DFT results

[a photovoltaic cell's simulation (drift-diffusion, with HSE06's gap and AMSET on r2SCAN's bands)] HgMgTe₂ (Pmn2₁): PCE under a 450 nm laser = 25.5 %, fill factor under 450 nm laser illumination = 81 %, short-circuit current per unit incident power under 450 nm laser illumination = 361 mA/W, open-circuit voltage (V_OC) at a laser wavelength of 450 nm = 0.87 V
[r2SCAN] Mn3FeAl4 (I4/mmm), (110) surface: surface energy = 1.81 J/m2
[HSE06] MnO₆Sm₂Ti (P2₁/c): HSE06 mean altermagnetic band splitting = 0.0532 eV
[r2SCAN+rVV10] PtSnY₂ (Fm3̄m): ΔE_f = -0.94 eV/atom
[PBEsol+DMFT at 600 K with a fixed double counting] MnFeB2 (Amm2): proportion of states on the magnetic ions at the poorer edge of the DMFT band gap, defined as 0 if the gap is absent or set by a broad band = 0.00 %
[r2SCAN] Al₇Co₂Mn₂ (C2/m): average volume per atom = 13.6 Å³ per atom
[r2SCAN+rVV10] SnI2Cl2 (C2/c), (31-1) surface (remark: perhaps lowered by a distortion): surface energy = 0.10 J/m2
[r2SCAN+rVV10] In₂SeSn (I4̄2d): crystal density = 5.45 g/cm^3, decomposition energy ΔE_d (compound minus competing phases) = 54 meV per atom, energy of cohesion = 3.15 eV/atom
[r2SCAN] La₂N₃Tc (Immm): ΔE_f = -1.19 eV/atom
[diffusion Monte Carlo on cohesion (with LDA's fixed nodes, against r2SCAN+rVV10)] Ca₄N₂S (Cmcm): cohesive energy correction ΔE_coh from diffusion quantum Monte Carlo = -0.31 eV/atom
[r2SCAN] Al₂CCoTa₃ (Fd3̄m): shear modulus = 169 GPa, Young's modulus E = 407 GPa
[r2SCAN] YPd15Sn4 (P4/mmm), (115) surface: E_vac − E_F = 4.51 eV